compound  symmetry  case  method  result
GaAl<sub>2</sub>P<sub>3</sub>  No. 44  temperature: 300, grain: 20, mass of: Ga, mass: 114.8  Boltzmann equation in the hybrid HSE06, with Ga's mass set to 114.8  share of the lattice thermal conductivity that is tunnelling between modes at 300 K by the Boltzmann equation in HSE06, with one element's mass changed 0.20 %; share of the heat-carrying phonons' scattering that is by four-phonon collisions at 300 K by the Boltzmann equation in HSE06, with one element's mass changed 5.4 %; free path beyond which half of the heat is carried at 300 K by the Boltzmann equation in HSE06, with one element's mass changed 803.2 nm; lattice thermal conductivity along a at 300 K by the Boltzmann equation in HSE06, with one element's mass changed 50.32 W/(m K); lattice thermal conductivity along b at 300 K by the Boltzmann equation in HSE06, with one element's mass changed 36.08 W/(m K); lattice thermal conductivity along c at 300 K by the Boltzmann equation in HSE06, with one element's mass changed 36.64 W/(m K)
NaCuO  No. 139  -  r2SCAN+U+rVV10  magnetic moment 0.00 μB/atom
Ba<sub>3</sub>Ca<sub>2</sub>Si<sub>2</sub>N<sub>6</sub>  No. 15  -  r2SCAN  formation energy -1.23 eV/atom
ordered MgSe<sub>0.5</sub>S<sub>0.5</sub>  No. 160  -  r2SCAN  formation energy -1.55 eV/atom
La<sub>5</sub>Ir<sub>2</sub>O<sub>12</sub>  No. 12  -  r2SCAN  depth of absorption at 30.4 nm by TDDFT 18.8 nm; depth of absorption at 58.4 nm by TDDFT 8.7 nm; reflectance at 30.4 nm by TDDFT 1.88 %; reflectance at 58.4 nm by TDDFT 6.4 %
CsNaGa<sub>2</sub>H<sub>8</sub>  No. 148  -  HSE06  theoretical least direct gap 6.44 eV
Na2LiInP2  Ibam  -  HSE06  formation energy -0.53 eV/atom
Fe<sub>2</sub>O<sub>2</sub>(TeO<sub>3</sub>)  No. 14  -  r2SCAN+U  shear modulus 58 GPa; Young's modulus 146 GPa
La4ThSb5  I4/m  -  the Boltzmann equation for a metal (on r2SCAN's electron-phonon coupling, with PBEsol's spin-orbit correction)  mean free path of electrons at 300 K 13.8 nm; phonon-limited resistivity at 300 K 29.39 μΩ cm; resistivity at 300 K of a square wire 8 nm wide in r2SCAN, with any correction for spin-orbit coupling 57.1 μΩ cm; Drude lifetime of the electrons at 300 K in r2SCAN, with any correction for spin-orbit coupling 22.8 fs; ratio of the highest to the lowest resistivity by direction in r2SCAN, with any correction for spin-orbit coupling 1.02; phonon-limited resistivity at 300 K along the best direction in r2SCAN, with any correction for spin-orbit coupling 28.93 μΩ cm
AgSbTe  No. 62  -  r2SCAN  shear modulus 11 GPa; Young's modulus 29 GPa
In<sub>4</sub>PS<sub>8</sub>  No. 216  -  r2SCAN  magnetic moment 0.00 μB/atom
double perovskite LiLa<sub>2</sub>SbO<sub>6</sub>(11-3) slab  -  -  r2SCAN  surface energy 1.13 J/m2